DFT results

compound  symmetry  case  functional  remark  result
HfZrO₄  P1̄  Mn_Hf, an ordered alloy, with the pure elements as reservoirs  r²SCAN with HSE06 band edges  not checked against measurements  defect formation energy at mid-gap 6.19 eV; most stable charge state with the Fermi level at midgap -1 e
pristine (001) facet of m-HfO₂  -  surface Hf atom (bonded to 4 O, and to 2 F of the adsorbate; 0.8 Å below the adsorbate-free surface's top heavy atom) beside reacted BF3 (split into BF2 (on Hf and O) and F (on Hf)), coverage 0.95 per nm²  HSE06 ΔSCF on r²SCAN+rVV10 geometries  its lab check passed, but had no case like this; the surface is metastable, as it has a lower form; its calibration, in a metal, may not carry over; other products may be lower; less sure for a transition metal in a compound  Hf 4f7/2 binding energy (referenced to the vacuum level of the adsorbate-free surface, calibrated to one measured line) 22.39 eV
m-ZrO₂ (space group P21/c) with substitutional Y at 3.12% of cation sites and H at 1.56% of anion sites  -  stress-free, one quasi-random Zr31YO63H cell  DFT-PBEsol  -  average clamped static dielectric constant 20.3; lowest principal clamped static permittivity ε^S 16.7; second-largest principal static permittivity at constant strain 21.2; largest principal static dielectric constant at fixed strain 22.9
rutile SnO₂  -  Co_Sn, charge -1, spin 2, about D2h symmetry, nucleus: Co with 6 O at 2.01 to 2.04 Å, part of the defect and with the most spin  PBEsol on HSE06 geometries  -  local spin population from Voronoi analysis 2.953 electrons
In₂O₃ in the amorphous state  -  O atom (bonded to 3 In; 2.81 Å from the defect) at two interstitial H from a split H2 (charge 0; as one H on metal and a hydroxyl; the metals nearest to either H are In at 1.9 Å, In at 2.1 Å, In at 2.6 Å, In at 2.6 Å and In at 3.1 Å)  DFT (r2SCAN)  such values missed their lab check; a learned potential made the glass; includes a lasting rearrangement of the glass  ¹⁷O C_Q 2.70 MHz; electric field gradient asymmetry parameter 0.22
α-cristobalite SiO2(101) with 4.9 single silanols per nm²  -  band of the symmetric Mo-Cl stretch of Cl bonded to Mo (one mode per cell) at the reacting site before the step O-MoCl4* + AlEt3 → O-MoEtCl3* + AlEt2Cl (earlier: MoCl5 binds at O-H and loses Cl as HCl), 1.6 nm² cell  rev-vdW-DF2  such values missed their lab check in r2SCAN+rVV10  harmonic normal-mode frequency 392 1/cm
initially clean m-WO₃(001) after O → 2 F exchange at 2.8 O sites per nm²  -  removal of one surface atom as WO2F2(g), 1.08 nm² cell  rev-vdW-DF2//r²SCAN+rVV10  not checked against measurements; an upper bound  ΔE_rem (minimum over sites found, any ligands supplied by the surface) 3.22 eV
metathesis reaction Mo(CH₂CHCH₂)₄ + AlH₃ → MoH(CH₂CHCH₂)₃ + AlH₂(CH₂CHCH₂) in the gas phase  -  -  r²SCAN-D4//ωB97X-D3(BJ)  not checked against measurements; a lower saddle may exist; one step's saddle wasn't found in DFT  singlet TS enthalpy at 298 K with respect to the isolated reactants (step 1 of 2) 5.3 kJ mol⁻¹